IrPdNi2Si2 in P4mm, Bi substituting for Si (next to 1 Ir, 4 Ni and 4 Pd), 1 in 8 by vdW-DF2 (remark: doubtful: it includes the strain energy of another functional's geometry) → substitutional energy 3.0 eV
C2 Si1 Ti1 in Pmc21, Hf_Ti defect, 1 in 8 by DFT-PBEsol → substitutional energy 0.1 eV
ilmenite-type ZnGeO3, Cr_Ge defect, 1 in 8 by rSCAN (remark: doubtful: it includes the strain energy of another functional's geometry) → substitutional energy -0.2 eV
Al1 Ga2 N3 in Cc, P_N defect (site 2 of 3), 1 in 24 by DFT-PBEsol → substitutional energy 2.8 eV
Al1 C2 Hf4 Sb1 in P-6m2, Sn_Sb defect, 1 in 4 by DFT-PBEsol → substitutional energy -0.1 eV
C2 Rh1 U2 in I4/mmm, B_C defect, 1 in 10 by MACE-MPA-0 (machine-learned potential) → substitutional energy 1.1 eV
Al2 C1 Nb3 in P4132, Tl_Al defect, 1 in 8 by SCAN (remark: doubtful: it includes the strain energy of another functional's geometry) → substitutional energy 1.3 eV
β-MgMoO4 in C2/m, In substituting for Mg (site 1 of 2), 1 in 4 by DFT-HSE06 (remark: doubtful: it includes the strain energy of another functional's geometry) → substitutional energy 4.7 eV
Hf1 P2 S6 in Fdd2, Sn_P defect, 1 in 8 by MS0 (remark: doubtful: it includes the strain energy of another functional's geometry) → substitutional energy 1.9 eV
Ga1 Mg2 O6 Pt1 in R3, Si_Ga defect, 1 in 4 by MACE-MPA-0 (machine-learned potential) → substitutional energy -2.9 eV
Al5 Ba5 P1 in P-6m2, Sr_Ba defect (9-fold site), 1 in 15 by DFT-r2SCAN → substitutional energy 0.2 eV
Al4 Co1 Cu1 Ni2 in R-3m, Ag_Ni defect, 1 in 8 by DFT-HSE06 → substitutional energy 2.1 eV
Ti2GaC MAX phase in P63/mmc, Cl substituting for C, 1 in 8 by DFT-HSE06 (remark: doubtful) → substitutional energy 2.3 eV
In2 S2 Te1 in I41md, P_S defect, 1 in 12 by DFT-HSE06 (remark: doubtful: it includes the strain energy of another functional's geometry) → substitutional energy 2.4 eV
Ag1 Cu2 Ni3 Sn2 in P-4m2, Au_Ag defect, 1 in 4 by SevenNet-l3i5 (machine-learned potential) → substitutional energy -0.3 eV
Ba1 K1 Sb1 in F-43m, Si_Sb defect, 1 in 8 by MACE-MPA-0 (machine-learned potential) → substitutional energy 2.5 eV
Al3 As2 In1 Sb2 in Cm, Ga_In defect, 1 in 4 by BEEF-vdW → substitutional energy -0.3 eV
Al4 Ga3 P7 in Imm2, Sn_Al defect (site 1 of 2), 1 in 8 by MACE-MPA-0+D3(BJ) (machine-learned potential) → substitutional energy 1.4 eV
Rh1 Si3 Y3 in P-1, Bi_Si defect (next to 1 Rh, 1 Si and 7 Y), 1 in 12 by DFT-HSE06 → substitutional energy 0.6 eV
Ga5AlSb6 in Pm, As substituting for Sb (site 5 of 6), 1 in 12 by optB88-vdW (remark: doubtful: it includes the strain energy of another functional's geometry) → substitutional energy -0.2 eV
H4 Mg2 Ru1 in Cmcm, Rh_Ru defect, 1 in 8 by PET-OMat-S (machine-learned potential) → substitutional energy -0.1 eV
WMo3SSe7 in Pm, Fe substituting for Mo (site 1 of 3), 1 in 12 by SevenNet-0 (machine-learned potential) (remark: doubtful: it includes the strain energy of another functional's geometry) → substitutional energy 2.1 eV
Bi3 Ca5 in P63/mcm, Cd_Bi defect, 1 in 12 by DFT (LDA) (remark: doubtful: it includes the strain energy of another functional's geometry) → substitutional energy 2.0 eV
kesterite Cu2ZnGeTe4, Al_Ge defect, 1 in 5 by DFT-HSE06 (remark: doubtful: it includes the strain energy of another functional's geometry) → substitutional energy -1.0 eV
ThSi2-type YSi2 in I41/amd, As substituting for Si, 1 in 20 by MS0 (remark: doubtful: it includes the strain energy of another functional's geometry) → substitutional energy -0.2 eV
YMn7O12 in Im-3, Pb substituting for Mn (4-fold site), 1 in 14 by DFT-r2SCAN (remark: not the ground state; doubtful: it includes the strain energy of another functional's geometry) → substitutional energy 2.9 eV
Ba3ScZr2O9 in P-3m1, K substituting for Ba (site 2 of 2), 1 in 6 by r2SCAN+SOC → substitutional energy 4.9 eV
C1 Ga1 Nb3 in Cmcm, Hf_Nb defect (14-fold site), 1 in 18 by DFT-HSE06 → substitutional energy -0.1 eV
N1 Pt1 Rh1 Sr2 in P4/mmm, P_N defect, 1 in 6 by vdW-DF (remark: doubtful: it includes the strain energy of another functional's geometry) → substitutional energy 1.4 eV
Hg1 Mn1 Te2 in R-3m, Al_Hg defect, 1 in 7 by SOGGA (remark: doubtful: it includes the strain energy of another functional's geometry) → substitutional energy 0.8 eV
S1 Te3 Ti2 in Pm, Bi_Te defect (site 2 of 3), 1 in 12 by r2SCAN+D3(BJ) → substitutional energy 1.4 eV
As4 Ca3 Cu2 Ni2 in P-3m1, Hf_Ca defect (next to 6 As and 6 Cu), 1 in 9 by DFT-PBEsol → substitutional energy 1.3 eV